Computed values

compound, symmetry, case, method, remark, result, experiment
Pd2CdIn5, Amm2, at 2 GPa, WC, -, calculated energy band gap 0.00 eV, -
Au2Cu, Fmmm, I4/mmm order, PBEsol, -, density of states within about 0.4 eV of the Fermi energy 0.281 states/eV per atom, -
Zn7PbSe7Te, P3m1, -, OFR2, doubtful: it includes the strain energy of another functional's geometry, E_form -0.63 eV atom⁻¹, -
HfWAg, P4/nmm, -, r2SCAN-L, -, density of states within about 0.2 eV of the Fermi energy 0.452 states/eV per atom, -
SnS, P2_1/m, -, LDA, -, E_form -0.56 eV atom⁻¹, "SnS (Pnma): formation enthalpy = -100 kJ/mol, or -0.518 eV/atom (298 K)"
Li2Ba2AsBi, P-6m2, -, r2SCAN, -, volume 30.4 Å³/atom, -
V3Mo3Ge2, Pmm2, -, SG4, -, density of states within about 0.2 eV of the Fermi energy 0.419 states/eV per atom, -
Sc3Zn, Pm-3m, -, PBEsol, -, elastic stiffness coefficient c44 43.72 GPa; Poisson's ratio (Voigt–Reuss–Hill average) 0.256; longitudinal sound speed in the polycrystalline material 5.285 km s⁻¹; aggregate shear-wave velocity V_S 3.028 km s⁻¹; Debye temperature derived from elastic moduli 366.7 K, -
Li2ZnBr2I2, P1, -, PBEsol+U, -, calculated energy band gap 3.41 eV, -
Hf2CN, C2/m, at 4.5 GPa, PET-OMat-S (machine-learned potential), -, volume 11.9 Å³/atom, -
Hf3Ru3GeSi2, P-62m, -, optB88-vdW, -, calculated energy band gap 0.00 eV, -
Pt2Al, Pmma, -, r2SCAN+rVV10, -, calculated energy band gap 0.00 eV, -
Hf4TaN4, I4/m, -, PBEsol, -, E_form -1.63 eV atom⁻¹, -
BaIrSn, P4/nmm, -, PBEsol, -, density of states within about 0.2 eV of the Fermi energy 0.662 states/eV per atom, -
Pd6NiBi, P4/mmm, +1% uniaxial strain along [001], PBEsol, -, net spin moment 0.16 μB per atom, -
MgZn5Se6, P-62m, -, HSE06, -, E_form -0.79 eV atom⁻¹, -